{"formula": "Zr3PtPd2Al3", "sg": "P-62m", "case": "(10-10) surface, 17.9 Å film", "xc": "DFT-HSE06", "remark": "doubtful: it includes the strain energy of another functional's geometry", "specific surface energy [J/m2]": 1.99}
{"formula": "Th2Al2C3", "sg": "Pnnm, no. 58", "case": "(010) slab, d_slab = 11.5 Å", "xc": "DFT-r2SCAN", "specific surface energy [J/m2]": 2.11}
{"formula": "Sr2FeAuO6", "sg": "R-3", "case": "(11-20) surface, 11.2 Å film", "xc": "MACE-MPA-0 (machine-learned potential)", "remark": "not the ground state", "specific surface energy [J/m2]": 0.75}
{"formula": "Ni2B (dinickel boride)", "sg": "Pnma, no. 62", "case": "(001) slab, d_slab = 6.2 Å", "xc": "DFT-PBEsol", "specific surface energy [J/m2]": 2.50}
{"formula": "MoCr", "sg": "Cmmm, no. 65", "case": "(010) slab, d_slab = 12.8 Å", "xc": "optB86b-vdW", "remark": "doubtful: it includes the strain energy of another functional's geometry", "specific surface energy [J/m2]": 3.08}
{"formula": "Zr2Pt2GaSb", "sg": "I-42d, no. 122", "case": "(110) slab, d_slab = 6.6 Å", "xc": "PET-OMAD-S (machine-learned potential)", "specific surface energy [J/m2]": 1.72}
{"formula": "W2IrRh", "sg": "P4/mmm, no. 123", "case": "(110) slab, d_slab = 7.7 Å", "xc": "SG4", "remark": "doubtful: it includes the strain energy of another functional's geometry", "specific surface energy [J/m2]": 3.74}
{"formula": "HfNi2Si2", "sg": "I4/mmm, no. 139", "case": "(100) slab, d_slab = 3.7 Å", "xc": "SevenNet-l3i5 (machine-learned potential)", "specific surface energy [J/m2]": 1.63}
{"formula": "D022 WNi3", "case": "(100) slab, d_slab = 3.5 Å", "xc": "DFT-r2SCAN", "specific surface energy [J/m2]": 2.93}
{"formula": "AgBi2Se3Cl", "sg": "P21/m, no. 11", "case": "(010) slab, d_slab = 10.2 Å", "xc": "DFT-HSE06", "remark": "doubtful: it includes the strain energy of another functional's geometry", "specific surface energy [J/m2]": 0.36}
{"formula": "TiVN", "sg": "P4/nmm, no. 129", "case": "(100) slab, d_slab = 7.5 Å", "xc": "rVV10", "remark": "doubtful: it includes the strain energy of another functional's geometry", "specific surface energy [J/m2]": 2.95}
{"formula": "purple plague (gold dialuminide)", "case": "(311) slab, d_slab = 9.1 Å", "xc": "r²SCAN+SOC", "specific surface energy [J/m2]": 1.69}